DFT results

orthorhombic CoF2 (cobalt fluoride) (#62) by r2SCAN+U -> Bader volume averaged over Co sites 9.4 Å³, Bader volume averaged over F sites 13.3 Å³
monoclinic potassium rhenium sulfide (K2ReS4) (#11) by r2SCAN+rVV10 -> magnetization M 0.14 μB/atom
orthorhombic Y-Ir compound Y6Ir5 (#71) by DFT (r2SCAN) -> plasma energy ħω_p 3.91 eV, RMS Fermi velocity 5.44 ×10⁵ m/s, ρ0λ product 19.1 ×10⁻¹⁶ Ω m², ωp,min 3.43 eV, ħω_p (max) 4.17 eV, product of resistivity and electron mean free path along the most favourable axis 16.6 ×10⁻¹⁶ Ω m²
triclinic cesium bismuth sulfide (CsBi2S4) (#2) by r2SCAN+rVV10 -> electric field gradient Vzz at Cs 7.75 ×10²¹ V/m², EFG asymmetry parameter η at the Cs site 0.24, magnitude of the Cs quadrupole coupling constant 0.643 MHz, highest-frequency Cs NQR line 0.137 MHz
tetragonal Ni-Cu-Zn compound Ni3CuZn4 (#139) by DFT (r2SCAN) -> plasma energy ħω_p 6.66 eV, RMS Fermi velocity 8.55 ×10⁵ m/s, ρ0λ product 9.73 ×10⁻¹⁶ Ω m², ωp,min 5.93 eV, ħω_p (max) 7.92 eV, product of resistivity and electron mean free path along the most favourable axis 7.21 ×10⁻¹⁶ Ω m²
tetragonal potassium vanadium sulfide (K4VS4) (#137) by r2SCAN+rVV10 -> average electron effective mass 6.60 m0
monoclinic Si (silicon) (#8) by DFT (r2SCAN) -> electron DOS effective mass 0.61 m0, NC (300 K) 1.2e+19 cm⁻³, splitting between the lowest and second-lowest conduction bands 0.51 eV, effective mass (holes) 0.48 m0, DOS effective mass m*_DOS (holes) 0.84 m0, effective DOS Nv (T = 300 K) 1.9e+19 cm⁻³; vs experimental value: Si (phase not stated): hole mass 0.16 m_e (smallest effective mass)
HfGeSi (Cmcm) by DFT (r2SCAN) -> wavelength at the reflectance minimum 520 nm, reflectivity at the dip wavelength 50 %
monoclinic barium cobalt sulfide (BaCoS2) (#11) by DFT (r2SCAN) -> E(VB) − E(VB−1) in the spin channel of the valence-band maximum 0.13 eV
tetragonal scandium rhodium silicide (Sc2RhSi2) (#127) by DFT (r2SCAN) -> cell volume per atom 16.6 Å3/atom
Fe5Ga2Si (I4/mmm) by DFT (r2SCAN) -> average Bader charge of Fe 0.12 e, average Bader charge of Ga -0.11 e, average Bader charge of Si -0.36 e
monoclinic Y4GaSeS2 (#10) by DFT (r2SCAN) -> cell volume per atom 23.1 Å3/atom